DFT results

PtHf2S4Se2 (P3m1, no. 156) by HSE06+D3(BJ) (remark: doubtful: it includes the strain energy of another functional's geometry) -> formation energy per atom -1.33 eV atom⁻¹
V-Ru-Ir compound V3Ru2Ir (C2/m, no. 12) by RPA@r2SCAN -> formation energy per atom -0.33 eV atom⁻¹
strontium magnesium silicide (SrMg3Si2) (Pn-3m, no. 224) by PET-OMat-S (machine-learned potential) -> formation energy per atom -0.05 eV atom⁻¹
titanium cobalt sulfide (TiCo5S6) (P-31m, no. 162) by PET-OMat-S (machine-learned potential) -> formation energy per atom -0.47 eV atom⁻¹
B2AsP (Cm) by DFT-r2SCAN -> formation energy per atom -0.27 eV atom⁻¹
LiBC4As4 (P-43m, no. 215) by PET-OMat-S (machine-learned potential) -> formation energy per atom 1.05 eV atom⁻¹
Cd-La-Y-Al compound CdLaYAl (F-43m, no. 216) by r2SCAN-L -> formation energy per atom -0.38 eV atom⁻¹
beryllium cadmium mercury telluride (BeCdHg2Te4) (P-42m, no. 111) by DFT (LDA) (remark: doubtful: it includes the strain energy of another functional's geometry) -> formation energy per atom -0.22 eV atom⁻¹
platinum germanide (Pt3Ge2) (Cmcm, no. 63) by PET-OMat-S (machine-learned potential) -> formation energy per atom -0.43 eV atom⁻¹
Ba2TiTaO6 (P4/mmm) by DFT-r2SCAN -> formation energy per atom -3.32 eV atom⁻¹
zirconium platinum germanide (ZrPtGe) (P-62m, no. 189) by SCAN+rVV10 (remark: doubtful: it includes the strain energy of another functional's geometry) -> formation energy per atom -1.18 eV atom⁻¹
Zn2MgSSe2 (Cmc21, no. 36) by WC (remark: doubtful: it includes the strain energy of another functional's geometry) -> formation energy per atom -0.90 eV atom⁻¹
Ca2SrSSe2 (Immm, no. 71) by DFT-HSE06 -> formation energy per atom -2.24 eV atom⁻¹
Mo6As5P (P-62m, no. 189) by PET-OMat-S (machine-learned potential) -> formation energy per atom -0.29 eV atom⁻¹
hafnium zirconium tin telluride (HfZrSnTe6) (P3m1, no. 156) by DFT-r2SCAN (remark: doubtful: it includes the strain energy of another functional's geometry) -> formation energy per atom -0.72 eV atom⁻¹
SrTiNb2O8 (C2/m) by DFT-PBEsol -> formation energy per atom -2.85 eV atom⁻¹
InB5P3Sb3 (P3m1, no. 156) by PBEsol+D3(BJ) (remark: doubtful: it includes the strain energy of another functional's geometry) -> formation energy per atom 0.10 eV atom⁻¹
Au2K2SeS3 (Amm2, no. 38) by DFT-r2SCAN -> formation energy per atom -0.71 eV atom⁻¹
MgY3C (Pm-3m) by AM05 -> formation energy per atom -0.22 eV atom⁻¹
Cs2Sb2STe2Se (P1, no. 1) by PET-OMAD-S (machine-learned potential) -> formation energy per atom -0.58 eV atom⁻¹
TlLi2AsO4 (I-42m, no. 121) by RPA@r2SCAN -> formation energy per atom -1.75 eV atom⁻¹
Ta-Ir-Ga compound TaIr2Ga (I4/mmm, no. 139) by DFT-PBEsol -> formation energy per atom -0.58 eV atom⁻¹
wurtzite AlP (P63mc) by RPA@r2SCAN -> formation energy per atom -0.81 eV atom⁻¹ [measured: AlP (F-43m): formation enthalpy -166.5 kJ/mol, or -0.8628 eV/atom (single crystal, 298 K)]
Hf-V-Rh compound HfV2Rh9 (P-3m1, no. 164) by SevenNet-0 (machine-learned potential) -> formation energy per atom -0.49 eV atom⁻¹
calcium tin lead sulfide (CaSn2Pb2S5) (Imm2, no. 44) by DFT-PBEsol -> formation energy per atom -0.84 eV atom⁻¹
LaRhAl5 (P4/mmm) by r2SCAN+SOC -> formation energy per atom -0.59 eV atom⁻¹
SrCO3 (P21/m) by DFT-PBEsol -> formation energy per atom -2.36 eV atom⁻¹ [measured: SrCO3 (Pnma): formation enthalpy -1218.4 kJ/mol, or -2.5255 eV/atom (298 K)]
Al6N2PAs3 (P3m1, no. 156) by DFT-r2SCAN -> formation energy per atom -0.59 eV atom⁻¹
Ge5Se6 (C2/m, no. 12) by r2SCAN+rVV10 (remark: doubtful: it includes the strain energy of another functional's geometry) -> formation energy per atom -0.17 eV atom⁻¹
zinc orthogermanate (Cmmm, no. 65) by optB88-vdW -> formation energy per atom -1.62 eV atom⁻¹
barium lead oxide (Ba4PbO5) (I4, no. 79) by r2SCAN+rVV10 (remark: doubtful: it includes the strain energy of another functional's geometry) -> formation energy per atom -2.58 eV atom⁻¹
Al2AsSb (P4/nmm) by AM05 -> formation energy per atom 0.04 eV atom⁻¹